Q: What does GGA-PBEsol give for VPt [P4/mmm]?
A: The density of states within about 0.2 eV of the Fermi energy is 0.701 states/eV per atom and the Fermi velocity averaged over the Fermi surface is 4.540 10⁵ m/s.

Task: estimate the r2SCAN meta-GGA result for TiZr2Si2 [P4/mbm, No. 127] (in the unit cell of TiTa2Si2).
Answer: density of states within about 0.2 eV of the Fermi energy 0.844 states/eV per atom

Q: What does mTASK give for Ta2Au [I4/mcm, No. 140]?
A: The density of states within about 0.2 eV of the Fermi energy is 0.604 states/eV per atom.

Q: What does r2SCAN+SOC give for NbPd [P4/nmm, No. 129]?
A: The density of states within about 0.2 eV of the Fermi energy is 0.745 states/eV per atom and the Fermi velocity averaged over the Fermi surface is 3.774 10⁵ m/s.